Computed values

Within DFT (PBEsol), the (001) face of orthorhombic AuRa2O3 (space group Immm) (6.7 Å film) is found to have a WF of 1.53 eV.
Within HSE06 hybrid DFT, the (001) face of orthorhombic Cu5Pd4 (space group Immm) (10.6 Å film) is found to have an electronic density of states near the Fermi level (within about 0.2 eV) of 0.282 states/eV per atom.
The (100) surface of Ti2IrGe2 (space group P4/mnc) (6.4 Å film) was studied in r2SCAN+SOC, where its electronic density of states near the Fermi level (within about 0.2 eV) equals 0.585 states/eV per atom.
A15 IrV3 was studied in DFT-LDA, where its electronic density of states near the Fermi level (within about 0.4 eV) equals 0.873 states/eV per atom.
tetragonal IrHf4As (space group P4/mcc) was studied in PET-OMat-S (machine-learned potential), where its lowest Γ-point phonon frequency excluding acoustic modes (imaginary reported as negative) equals 71.59 cm-1.
Within DFT (PBEsol), strontium substituting for sodium in hexagonal NaBC (space group P63/mmc) (12.5% Sr) (remark: doubtful) is found to have a total spin moment per cell of 0.333 μB and a highest spin magnetic moment among all atomic sites of 0.043 μB.
A sheet of monoclinic AlPS4 (space group C2/m) (1 layer) was studied in r2SCAN+D4, where its orientationally averaged effective hole mass (harmonic average) equals 1.182 m_0.
Within DFT (PBEsol), the (010) face of orthorhombic Ag2AsS3 (space group Imm2) (11.4 Å film) is found to have a WF of 5.46 eV.
The (11-20) face of trigonal TlScGeCl6 (space group P312) (6.7 Å film) was studied in DFT-LDA, where its conduction band minimum below the vacuum level equals 3.72 eV.
Within r2SCAN meta-GGA, the (100) surface of Ag3Al (space group C2/m) (10.0 Å film) is found to have an electronic density of states near the Fermi level (within about 0.2 eV) of 0.282 states/eV per atom.
Within DFT (PBEsol), tetragonal ordered InAs0.5Sb0.5 (space group P-4m2) is found to have a lattice constant a of 4.458 Å, a unit cell dimension c of 6.314 Å, an average nearest-neighbor distance ⟨dNN⟩ of 2.702 Å and a mean interatomic distance between indium and its 4 nearest neighbouring atoms of 2.733 Å.
Within HSE06 hybrid DFT, the (10-10) face of cubic YPo (space group Fm-3m) (3.8 Å film) (remark: doubtful: it includes the strain energy of another functional's geometry) is found to have a γ_surf of 0.57 J m-2.
Within HSE06 hybrid DFT, the (110) face of tetragonal WTaGe2Si2 (space group P4/mmm) (4.6 Å film) is found to have a WF of 4.54 eV.
Within DFT-LDA, the (10-10) face of rhombohedral MgCN2 (space group R-3m) (4.7 Å film) is found to have an E_vac − E_VBM of 4.14 eV.
Within r2SCAN meta-GGA, cobalt substituting for iridium in cubic Rh7Ir (space group Fm-3m) (1 in 4) is found to have an electronic density of states near the Fermi level (within about 0.4 eV) of 1.255 states/eV per atom, a spin polarization near the Fermi level of -2.04 % and a highest spin magnetic moment among all atomic sites of 2.137 μB.
Within DFT-LDA, the (001) face of orthorhombic VTi3C3 (space group Cmcm) (10.8 Å film) is found to have an electronic density of states near the Fermi level (within about 0.2 eV) of 0.517 states/eV per atom.
Cadmium substituting for aluminum (site 2 of 2) in monoclinic Al2InB2As5 (space group Cm) (1 in 6) was studied in SOGGA, where its calculated E_gap (HOMO-LUMO) equals 0.000 eV.
Within HSE06 hybrid DFT, selenium substituting for antimony in orthorhombic AuK2Sb (space group Cmcm) (1 in 8) is found to have a calculated largest gap near EF of 1.013 eV and a calculated E_gap (HOMO-LUMO) of 0.000 eV.
Within DFT (PBEsol), hexagonal MoTa2N3 (space group P-6m2) is found to have a lowest Γ-point phonon frequency excluding acoustic modes (imaginary reported as negative) of 121.3 cm-1.
A neutral arsenic vacancy in monoclinic BaGeAs2O8 (space group C2/m) (36-atom cell) was studied in r2SCAN meta-GGA, where its total spin moment per cell equals 1 μB and its highest spin magnetic moment among all atomic sites equals 0.675 μB.
Within PET-OMat-S (machine-learned potential), tetragonal LaCa4Se5 (space group I4/mmm) is found to have an elastic stiffness c44 of 24.44 GPa, a ν_VRH of 0.241, a longitudinal wave velocity of the polycrystalline aggregate of 4.718 km s⁻¹, an isotropic aggregate VS of 2.756 km s⁻¹ and a Debye temperature ΘD from the average sound velocity of 303.2 K.
The (110) surface of MnAuAg (space group I4mm) (7.1 Å film) was studied in DFT (PBEsol), where its electronic density of states near the Fermi level (within about 0.2 eV) equals 0.567 states/eV per atom, its spin polarization near the Fermi level equals -27.72 % and its highest spin magnetic moment among all atomic sites equals 4.090 μB.
Within r2SCAN meta-GGA, Cu substituting for Ni in MnFe2Ni (space group P4mm) (1 in 9) (remark: doubtful) is found to have a total spin moment per cell of 80.09 μB.
trigonal ordered Hf3.75Ti0.25ZnGeC2 (space group P3m1) was studied in MS-PBEl, where its electronic density of states near the Fermi level (within about 0.4 eV) equals 0.424 states/eV per atom.
The (001) face of monoclinic BiCa2F (space group P21/c) (6.9 Å film) was studied in GW (G₀W₀@r2SCAN), where its calculated direct gap Eg,dir equals 2.387 eV.
A neutral copper vacancy in tetragonal Cu2PdY3 (space group P4/mmm) (24-atom cell) was studied in DFT (PBEsol), where its electronic density of states near the Fermi level (within about 0.4 eV) equals 0.803 states/eV per atom.
tetragonal W8V (space group I4/mmm) was studied in r2SCAN meta-GGA, where its formation energy equals -0.05 eV per atom.
The (110) face of orthorhombic GaNi5Ir2 (space group Fmmm) (8.3 Å film) was studied in HSE12s, where its electronic density of states near the Fermi level (within about 0.2 eV) equals 0.566 states/eV per atom.
Tungsten substituting for vanadium in CsCl-type RuV (1 in 16) was studied in DFT (PBEsol), where its electronic density of states near the Fermi level (within about 0.4 eV) equals 1.373 states/eV per atom.
The (001) face of orthorhombic ZnIr6Ti5 (space group Immm) (12.3 Å film) was studied in DFT (PBEsol), where its γ_surf equals 2.69 J m-2.
Within DFT (PBEsol), Si substituting for N in CsC2N2I3 (space group Pmmn) (1 in 8) is found to have a total spin moment per cell of 1 μB and a highest spin magnetic moment among all atomic sites of 0.266 μB.
Within HSE06 hybrid DFT, neutral interstitial copper in monoclinic HgCd2Se3 (space group Cm) (30-atom cell, from the pure elements) (remark: doubtful: it includes the strain energy of another functional's geometry) is found to have an E_form of 1.52 eV.